Computed values

With r2SCAN shifted to the HSE06 gap, we obtain for Sc2Se3 in R-3c a real part of the refractive index at 589 nm with the electric field perpendicular to c of 3.27 and a refractive index nc at 589 nm of 3.46. Calculations on CsLu(BH4)4 in I41/a with r2SCAN shifted to the HSE06 gap yield a real part of the refractive index at 589 nm with the electric field perpendicular to c of 1.59 and a refractive index nc at 589 nm of 1.58. Calculations on Sn4GeTe5 in I4 with r2SCAN shifted to the HSE06 gap + SOC yield a real part of the refractive index at 589 nm with the electric field perpendicular to c of 2.96 and a refractive index nc at 589 nm of 4.92. Calculations on MgCuCsS2 in Cmme with r2SCAN+rVV10 shifted to the HSE06 gap yield a refractive index at 589 nm for light polarized along a of 2.12, an index of refraction along b at a wavelength of 589 nm of 2.09 and a refractive index nc at 589 nm of 2.15.